Simulation summary

- CuCo₃N (Pm-3m): r2SCAN ⟨V_Bader⟩(Co) 10.4 Å^3, ⟨V_Bader⟩(Cu) 12.6 Å^3, ⟨V_Bader⟩(N) 7.8 Å^3
- MoGa₂MnO₈ (Cmmm): r2SCAN+U electric field gradient (EFG) V_zz at manganese nuclei -6.05 ×10²¹ V/m², Mn quadrupolar asymmetry parameter η_Q 0.32, magnitude of the Mn quadrupole coupling constant 48.2 MHz, max. NQR freq. (Mn) 14.2 MHz, electric field gradient (EFG) V_zz at gallium nuclei 8.52 ×10²¹ V/m², Ga quadrupolar asymmetry parameter η_Q 0.24
- Al₃CoW₉C₃ (P6₃/mmc): r2SCAN abs(m_spin) on Co (SOC) 1.10 Bohr magnetons
- Nb₂TiBaO₈ (C2/m): HSE06 calculated E_g (direct) 4.65 eV, calculated electronic band gap E_g with SOC included 4.54 eV